Computed values

Sb6S3Se2Te4 (Cm), sheet, 1 layer; r2SCAN+D3(BJ); calculated smallest valence-to-conduction band gap at the same k-point: 0.975 eV
Cl2 Cs1 (I4/mmm, No. 139), neutral Va_{Cl} center (6-fold site), 30-site supercell; r2SCAN+D4; total magnetic moment per cell: 1 Bohr magnetons; largest on-site spin moment: 0.545 Bohr magnetons
Rh1 Sn2, (101) film, ~11 Å thick, outermost Sn replaced by Ga; r²SCAN; WF: 4.6 eV
Hg1 In4 Te3 (P2/c, No. 13); GGA-PBEsol (remark: without LO-TO splitting); highest Γ-point phonon frequency: 119 cm⁻¹
Sn1 Ti3 (Pm-3m, No. 221), Pb_{Sn} center, 1 of 8 replaced; GGA-PBEsol; substitutional energy: 0.9 eV
SrCuAs (P-6m2); r²SCAN; elastic modulus C33: 107.5 GPa; elastic modulus C44: 32.59 GPa; polycrystalline Poisson's ratio ν (Hill average): 0.225; aggregate compressional wave velocity VP: 4.669 km/s; polycrystalline transverse sound velocity: 2.780 km/s; elastic-constant Debye temperature TD: 324.8 K
Mg1 N4 W1 Zn2 (I-42m, No. 121); HISS; calculated energy gap: 4.2 eV
Ag1 Br6 Na2 Sb1 (R3, No. 146), neutral Va_{Br} center (site 2 of 2), 30-site supercell; GGA-PBEsol; calculated ε(lowest unoccupied) − ε(highest occupied): 0.342 eV
Pd1 Te1 (R-3m, No. 166), neutral Va_{Te} center, 28-atom cell, Te-rich growth conditions; mBEEF (remark: doubtful: it includes the strain energy of another functional's geometry); defect formation enthalpy ΔHf: 1.3 eV
Br2 Lu1 S2 Sc1 (Pmm2, No. 25); rVV10; formation enthalpy: -2.1 eV atom⁻¹
I3 Tl1 (Pnma, No. 62), (001) face, 9.6 Å thick layer; HSE; mean NN distance: 3.047 Å; separation of the film's two opposite outermost atomic planes: 9.690 Å; shortest interatomic distance: 2.784 Å
B2 Ir5 Mg2 Ti1 (P4/mbm, No. 127), Ta_{Ti} center, 1 of 4 replaced; r²SCAN; electronic density of states near the Fermi level (within about 0.4 eV): 0.184 states/eV per atom